Simulation summary

[PBEsol ΔSCF on r2SCAN+rVV10 geometries] a-Al2O3 (7.2 OH/nm²), surface Al atom (bonded to 6 O; 3.6 Å below the adsorbate-free surface's top heavy atom) beside reacted F2 (split into 2 × F (on Al)), adsorbate coverage of 0.90 per nm² (remark: its lab check passed, but had no case like this; one small patch, and a learned potential made the glass; the surface is metastable, as it has a lower form; other products may be lower): Al 2p3/2 relative binding energy (substrate line set to zero) = 0.30 eV
[RPBE ΔSCF on r2SCAN+rVV10 geometries] clean (110) surface of RuAl, surface Al atom (bonded to 6 Ru and 4 Al, and to Cl of the adsorbate; level with the adsorbate-free surface's top heavy atom) beside reacted TiCl4 (split into Cl3Ti (on Al and Ru) and Cl (on Al and Ru)), adsorbate coverage of 1.00 per nm² (remark: its lab check passed, but had no case like this; other products may be lower): Al 2p3/2 relative binding energy (substrate line set to zero) = 0.77 eV
[PBEsol ΔSCF on r2SCAN+rVV10 geometries] bare NiAl(110), surface Al atom (bonded to 6 Ni and 2 Al, and to N of the adsorbate; 0.4 Å above the adsorbate-free surface's top heavy atom) beside intact adsorbed Sn(NMe2)4, coverage 1.08 per nm² (remark: its lab check passed, but had no case like this; partly dissociated, with a bond stretched by over 18%): Al 2p3/2 relative binding energy (substrate line set to zero) = 0.24 eV
[r2SCAN ΔSCF on r2SCAN+rVV10 geometries] clean (10-10) surface of AlN, surface Al atom (bonded to 3 N, and to F of the adsorbate; 0.2 Å below the adsorbate-free surface's top heavy atom; one of 2 alike) beside intact adsorbed SiF4, adsorbate coverage of 1.08 per nm² (remark: its lab check passed, but had no case like this; at best metastable, as a reacted form is lower): Al 2p3/2 relative binding energy (substrate line set to zero) = 0.92 eV, initial-state contribution to the substrate-referenced aluminum 2p3/2 binding-energy shift = 0.68 eV, final-state contribution to the Al 2p3/2 core-level shift relative to the substrate peak = 0.24 eV